DFT results

optB86b-vdW gives a neutral Mg vacancy (10-fold site) in Ba2Mg6Ge3 [P31m] (33-atom cell, from the pure elements) (remark: doubtful: it includes the strain energy of another functional's geometry) a formation energy of 1.19 eV.
HSEsol gives the (110) surface of Ta-W-Ru compound Ta3W2Ru [P4/mmm] (slab thickness = 6.8 Å) a work function of 4.86 eV.
HISS gives manganese incorporated on the copper sublattice (site 6 of 7) in Ni-Cu compound Ni5Cu7 [P3m1] (dopant: Mn, 14.3%) (remark: doubtful: the cell isn't fully relaxed) a density of states within about 0.4 eV of the Fermi level of 0.280 states/eV per atom, a spin polarisation near the Fermi level of -22.87 %, a net spin moment of the cell of 9.216 μB and a largest spin moment on one atom of 4.185 μB.
vdW-DF-cx predicts that the Ba-Mg-Ag compound BaMgAg [P4/nmm] has a density of states within about 0.2 eV of the Fermi level of 0.898 states/eV per atom.
LDA gives a (001) film of Cr2TeO6 (about 9 Å thick, with S for the outermost O) a largest spin moment on one atom of 2.631 μB.
HSE06 predicts that the (11-20) surface of AgCrTe2 [R-3m] (7.9 Å film) has a magnetic moment of 0.75 μB/atom.
HSE06 predicts that vanadium incorporated on the titanium sublattice (site 2 of 2) in Ti-Ir-Rh compound Ti2Ir3Rh3 [P-6m2] (1 out of 6) has a substitution energy of 1.07 eV.
PBEsol gives Al2AsGaIn3P5 [Cm] a hole mass (harmonic mean over directions) of 0.207 m_e and an energy of mixing from In3GaAl2As6 and In3GaAl2P6 in the Cm structure of 7.426 meV/atom.
WC gives Cd2Zn2S3Se [Cm] (remark: doubtful: it includes the strain energy of another functional's geometry) a formation energy of -0.68 eV/atom.
PBEsol+D3(BJ) gives a neutral F interstitial in Mg2Zn2S3Te [P3m1] (32-atom cell) (remark: doubtful: the moment doesn't fit the electron count, so bands are partly filled on this k-mesh) a calculated widest gap near the Fermi level of 0.264 eV and a calculated gap between filled and empty levels of 0.000 eV.
HSEsol+SOC predicts that the (110) surface of Ti-Nb-Rh compound Ti2NbRh3 [P4/mmm] (slab thickness = 6.2 Å) (remark: doubtful: it includes the strain energy of another functional's geometry) has a surface energy of 2.34 J/m2.
PBEsol+DMFT gives indium incorporated on the aluminum sublattice in L21 AlCo2Ti (1 out of 8) a largest lasting moment of a d shell in the paramagnet of 0.392 μB and a largest instantaneous moment of a d shell of 1.583 μB.
r²SCAN gives the (100) surface of Sr-In-Sn compound Sr2InSn [P2_1/m] (slab thickness = 12.5 Å) a work function of 3.06 eV.
r²SCAN predicts that the (100) surface of ScRhCu2 [I4/mmm] (3.7 Å film) has a mean distance to the nearest neighbour of 2.457 Å, a distance between the film's outermost nuclei of 2.448 Å and a shortest distance between two atoms of 2.438 Å.
r²SCAN predicts that a (010)-oriented Ag2GeHgS3Se surface [Cm] (slab thickness = 7.9 Å) has an electron affinity of 4.46 eV.
optB88-vdW gives CaLa2CoBi [P2/m] a density of states within about 0.4 eV of the Fermi level of 0.618 states/eV per atom.
MACE-MPA-0 (machine-learned potential) predicts that ordered CaPbTe0.5S1.5 [I4/mmm] has a formation energy of -1.19 eV/atom.
HSE06 gives cadmium cobalt fluoride (CdCo2F6) [P-31m] a lattice constant a of 5.330 Å, a lattice constant c of 4.748 Å, a density of 4.894 g/cm³, a mean distance to the nearest neighbour of 2.069 Å and a shortest distance between two atoms of 2.045 Å.
PET-OMat-S (machine-learned potential) gives a neutral Ni-on-Si antisite in HfNi4Si2 [P42/mnm] (28-atom cell, from the pure elements) a formation energy of 1.81 eV.
r²SCAN predicts that ordered In0.6Al0.4Sb [I-4m2] has a calculated smallest direct gap of 0.692 eV.
HISS gives half-Heusler GePtTi [F-43m] a volume of 17.2 Å³/atom.
r²SCAN gives strontium aluminum germanide (Sr3Al2Ge4) [C2/m] a shortest distance between two atoms of 2.520 Å.
PBEsol predicts that the Fe-Pt-Ni compound Fe3PtNi4 [Cmmm] has a calculated band gap of 0.00 eV.
r²SCAN+D3(BJ)-ATM gives the Hf-Mo-Ru compound Hf5MoRu4 [P4/mmm] a density of states within about 0.2 eV of the Fermi level of 0.430 states/eV per atom.